| compound | space group | system | functional | remark | result |
|---|---|---|---|---|---|
| a single Ru adatom on Rh(111) with a quarter monolayer of I | - | - | r2SCAN+rVV10 | this method missed its lab check on metal adatoms; the adatom is metastable, as it's lower once it enters or rearranges the surface; functionals disagree on its spin; the slab's magnetism may be an artefact; the added element's arrangement is assumed | adatom adsorption energy, E_ads = E(slab+atom) − E(slab) − E(atom) -4.595 eV |
| bond scission of adsorbed CHNH2 that gives NH2* and CH* on the Si-terminated (10-12) surface of TaSi2 | - | - | harmonic transition-state theory on RPBE//rev-vdW-DF2 | - | log₁₀(k_−1/s⁻¹), reverse step, per site with θ = 1 for each reacting adsorbate, T = 300 °C -6.2 |
| C dangling bond (backed by three Si) near the interface of nitrided SiO2 on 4H-SiC(11-20) | - | 0.7 Å into the 4H-SiC from interface 2, total charge 0, reaction: C• + H2 → C-H + H | r²SCAN | one path at one site in one model; only H's modes are counted; the same calculation in HSE06 missed its lab check | zero-point vibrational energy (ZPVE) correction to the forward barrier height, with H -0.058 eV; ΔZPE of the forward barrier for D -0.041 eV; ΔZPE‡_rev (H) -0.051 eV; ΔE_ZPE,rev (D) -0.036 eV; change in reaction energy due to zero-point energy, for hydrogen -0.007 eV; zero-point vibrational energy (ZPVE) correction to the energy of reaction, deuterium case -0.005 eV |
| α-As2Te3 | C2/m | F on Te's site, on the 4i site with 3 As neighbours at a mean 2.82 Å | HSE06 | this method missed its lab check | highest stable charge q 1 e; lowest stable charge state q -1 e |
| hydroxylated m-ZrO2(-111) with 4.5 bridging OH/nm² | - | MoCl5 adsorbed on a full inhibitor layer of (dimethylamino)trimethylsilane (bound by SiMe3(NMe2) + H* → SiC3H9* + C2H7N; 3.0 per nm²), lateral cell area 1.33 nm², under 10 Pa of gas | transition-state theory on HSE06-D3(BJ)//r2SCAN+rVV10 | not checked against measurements; with estimated vibrations | log10 of the equilibrium fractional coverage by the intact molecule at 400 °C, ignoring reactions -9.4 |
| dehydrated a-SiO2 (strained, exposed Si sites, 1.4 free OH nm⁻²) | - | Cl atom (bonded to Zr; one of 4 alike) of intact adsorbed ZrCl4, θ = 0.69 nm⁻² | r2SCAN on r2SCAN+rVV10 geometries | one small patch, and a learned potential made the glass; the surface is metastable, as it has a lower form; at best metastable, as a reacted form is lower | Cl Bader charge (ground state) -0.63 e; Bader charge on core-ionised Cl, counting the hole's positive charge 0.08 e; Bader electron gain ΔN of the adsorbate in response to core ionization (overestimates the transferred charge) 0.08; initial-state ΔBE(Cl 2p3/2) range across like atoms (max − min) 0.28 eV |
| near-interfacial O_i defect in an a-HfO2/a-InGaZn4O7 stack | - | 3.3 Å into the amorphous InGaZn4O7 from interface 1, bonded to 1 O + 2 Zn at charge 0, bonded to 1 Hf + 3 Zn at charge -2 | HSE06 | one site in one model; a metastable level; includes a wider rearrangement of the stack; the defect moves or rebonds away from this site; not converged with the cell's size; its depth differs with its charge; this method missed its lab check | trap energy ET − EV for the -1/-2 transition, with respect to the a-InGaZn4O7 valence band 1.19 eV; depth of the (-1/-2) defect level below the conduction band edge of amorphous InGaZn4O7 1.28 eV; trap energy ET − EV for the -1/-2 transition, with respect to the a-HfO2 valence band 0.89 eV; depth of the (-1/-2) defect level below the conduction band edge of amorphous HfO2 4.66 eV |
| gaseous PtCl | - | name: platinum monochloride | binary-encounter-Bethe (BEB) theory on Hartree-Fock orbitals with an ωB97M-V threshold | not checked against measurements; Hartree-Fock's electronic state may differ from DFT's | maximum of the total ionization cross section σ_ion(E) for electron collisions 10.0 Å²; peak position of the electron-impact ionization cross section 69 eV |